First-principles data

Compound & Symmetry & Case & Method & Result \\
\hline
aluminum tantalum oxide (AlTaO4) & P2/c & (001)-oriented surface, 4.9 Å thick & PBE & E_vac − E_CBM 4.04 eV \\
W2NbGeSi5 & Cm & neutral germanium-on-tungsten antisite defect (Ge_W) (next to 2 Ge and 8 Si), 27 atoms per supercell, pure elements as reference & PET-OMAD-S (machine-learned potential) & E_form 3.91 eV \\
lanthanum selenide (LaSe) & - & (110)-oriented film, ≈8 Å thick, La → Pb substitution at the outermost La sites & PBEsol & electronic density of states near the Fermi level (within about 0.2 eV) 0.572 states/eV per atom \\
scandium indium nitride (ScInN2) & R-3m & aluminum incorporated on the scandium sublattice (Al_Sc), 1 of 7 replaced & PBE & computed largest Eg near the Fermi energy 1.788 eV; computed occupied-unoccupied gap 1.788 eV \\